First-principles data

When SiHCl3 on non-crystalline Al2O3 with 7.2 F per nm² (coverage 0.90 per nm², reacted: split into SiHCl2 (on O) and Cl (on Al), 1 Si-Cl bond opened) is calculated with ωB97M-V//r2SCAN+rVV10 (remark: not checked against measurements; one small patch, and a learned potential made the glass; the surface is metastable, as it has a lower form; other products may be lower), the reactive chemisorption energy, gas-phase reference (negative = exothermic) is -1.34 eV.

When the reaction WF6 → WF5* + F* (dissociative adsorption) on Ru(0001) clean surface (1.01 nm² slab cell) is calculated with rev-vdW-DF2//r2SCAN+rVV10 (remark: r2SCAN+rVV10 missed its lab check on barriers; a higher saddle may lie on the way; the saddle covers only a later part of the step; the saddle covers only part of the step), the backward reaction barrier is 0.23 eV.